DFT results

We ran DFT (PBEsol) on the band of the O-H stretch of hydrogen-bonded OH bonded to Ga and In (one mode per cell) at the reacting site after the step O-GaMe2* + H2O → O-GaMe(OH)* + CH4 (earlier: GaMe3 binds at O-H and loses Me as CH4) on amorphous InGaZnO$_4$ with a surface OH density of 6.9 nm⁻² (1.2 nm² cell) (remark: not checked against measurements; one small patch, and a learned potential made the glass; the product may have lower forms) and found that its infrared intensity per cell for polarization perpendicular to the surface is 4.8 km/mol.
We ran DFT (PBEsol) on the band of the Si-O stretch of O bonded to Ru and Si (mixed with the Si-O stretch of OH bonded to Si; the lower in wavenumber of 2 such; one mode per cell) at the reacting site after the step O-H* + O-Ru(C5H5)* → (O)2Ru* + CpH (earlier: RuCp2 binds at O-H and loses Cp as CpH) on amorphous SiO$_2$ with a surface OH density of 4.1 nm⁻² (1.5 nm² cell) (remark: not checked against measurements; one small patch, and a learned potential made the glass; the product may have lower forms) and found that its infrared intensity per cell for polarization perpendicular to the surface is 25 km/mol.
When the band of the bend of NH bonded to Hf and Si (one mode per cell) at the reacting site after the step N-Hf(NH2)(NEtMe)2* + NH3 → N-Hf(NH2)2(NEtMe)* + HNEtMe (earlier: Hf(NEtMe)4 binds at N-H and loses NEtMe as HNEtMe, then NH3 replaces the grafted group's NEtMe with NH2, releasing HNEtMe) on β-Si$_3$N$_4$(0001) (NH$_2$: 6.0 nm⁻², NH: 6.0 nm⁻²) (1.5 nm² cell) is calculated with DFT (PBEsol) (remark: not checked against measurements; the product may have lower forms; rough, from few k-points), the IR intensity per cell summed over both in-plane directions is 200 km/mol.
When the band of the bend of CH bonded to two C and Co (the 5th highest in wavenumber of 6 such; 2 modes per cell) at the reacting site after the step CoCp(CO)2 → Co(C5H5)(CO)* + CO* on bare ruthenium (0001) substrate (1.0 nm² cell) is calculated with r²SCAN+rVV10 (remark: not checked against measurements; the product may have lower forms), the infrared intensity per cell for polarization perpendicular to the surface is 0.4 km/mol.
We ran DFT (PBEsol) on the band of the Hf-O stretch of OH bonded to two Hf (mixed with the Hf-F stretch of F bonded to Hf and W; the higher in wavenumber of 2 such; one mode per cell) at the reacting site after the step O-H* + WF6 → O-WF5* + HF on hydroxylated ($\bar{1}$11) surface of monoclinic HfO$_2$ with 2.3 terminal OH/nm² and 2.3 bridging OH/nm² (1.3 nm² cell) (remark: not checked against measurements; other bonds also changed, which the equation doesn't show; the product may have lower forms; less sure, as it couples to atoms that were held) and found that its infrared intensity per cell for polarization perpendicular to the surface is 3.8 km/mol.
When the band of the scissor of BH2 bonded to Si (one mode per cell) at the reacting site after the step BH3(g) → BH2* + H* (at the two atoms of one dimer (bare Si and bare Si)) on clean Si$_{0.5}$Ge$_{0.5}$(001)(2×1) (2.5 nm² cell) is calculated with r²SCAN+rVV10 (remark: not checked against measurements; the product may have lower forms), the infrared intensity per cell for polarization perpendicular to the surface is 12 km/mol.
We ran DFT (PBEsol) on the band of the antisymmetric N-C stretch of CH3 bonded to N (mixed with the rock of CH3 bonded to N; the higher in wavenumber of 2 such; one mode per cell) at the reacting site after the step SiMe3(NMe2) → SiMe3* + NMe2* on bare copper (111) substrate (0.9 nm² cell) (remark: not checked against measurements; the product may have lower forms) and found that its infrared intensity per cell for polarization perpendicular to the surface is 0.0 km/mol.
When the band of the scissor of NH2 bonded to Hf and Si (one mode per cell) at the reacting site after the step N-H* + Hf(NEtMe)4 → N-Hf(NEtMe)3* + HNEtMe on (NH$_2$ + H)/Si(100)-(2×1) with one pair on every dimer and all pairs oriented alike along the row (1.2 nm² cell) is calculated with DFT (PBEsol) (remark: not checked against measurements; the product may have lower forms; rough, from few k-points), the IR intensity per cell summed over both in-plane directions is 52 km/mol.
We ran DFT (PBEsol) on the band of the rock of CH3 bonded to N (mixed with the rock of CH3 bonded to C; N-C stretch of CH2 bonded to C and N; the higher in wavenumber of 2 such; 6 modes per cell) at the reacting site after the step Hf(NEtMe)4 → Hf(NEtMe)3* + NEtMe* on bare Ge(100), with buckled dimers (p(2×2)) (1.3 nm² cell) (remark: not checked against measurements; another conformer than in r2SCAN+rVV10; the product may have lower forms) and found that its infrared intensity per cell for polarization perpendicular to the surface is 22 km/mol.
When the band of the rock of CH3 bonded to N (the 2nd highest in wavenumber of 4 such; 2 modes per cell) at the reacting site after the step SiMe3(NMe2) → SiMe3* + NMe2* on bare (0001) surface of hexagonal La$_2$O$_3$ (1.2 nm² cell) is calculated with DFT (PBEsol) (remark: not checked against measurements; the product may have lower forms; rough, from few k-points), the IR intensity per cell summed over both in-plane directions is 16 km/mol.
We ran rev-vdW-DF2 on the band of the umbrella of CH3 bonded to Mo and Si (mixed with the antisymmetric deformation of CH3 bonded to Mo and Si; 3 modes per cell) at the reacting site before the step Cl* + SiMe3* → SiMe3Cl (earlier: SiMe3Cl dissociates at its bond to Cl) on bare molybdenum (110) substrate (1.1 nm² cell) (remark: not checked against measurements) and found that its infrared intensity per cell for polarization perpendicular to the surface is 2.2 km/mol.
When the band of the rock of CH3 bonded to N (mixed with the antisymmetric deformation of CH3 bonded to N; the highest in wavenumber of 3 such; one mode per cell) at the reacting site before the step O-H* + O-SiMe2(NMe2)* → (O)2SiMe2* + HNMe2 (earlier: SiMe2(NMe2)2 binds at O-H and loses NMe2 as HNMe2) on hydroxylated α-Al2O3(0001), with 15.3 bridging OH per nm² (1.4 nm² cell) is calculated with DFT (PBEsol) (remark: not checked against measurements), the infrared intensity per cell for polarization perpendicular to the surface is 5.1 km/mol.